Task: estimate the r²SCAN result for MgTa2O5 (Cmc21).
Answer: ρ 8.33 g/cm^3, energy above the lowest-energy combination of other phases 46 meV atom⁻¹ and E_coh per atom 6.91 eV atom⁻¹

Q: What does r2SCAN+rVV10 give for VSBr (P21/m)?
A: The average volume per atom is 22 Å^3/atom.

Task: estimate the r2SCAN+U result for LiCr2Re2F15 (C2/c).
Answer: ρ 5.14 g/cm^3 and energy above the lowest-energy combination of other phases 32 meV atom⁻¹

Q: What does r2SCAN+U give for swedenborgite BaCaCo4O7?
A: The formation energy per atom is -1.8 eV atom⁻¹.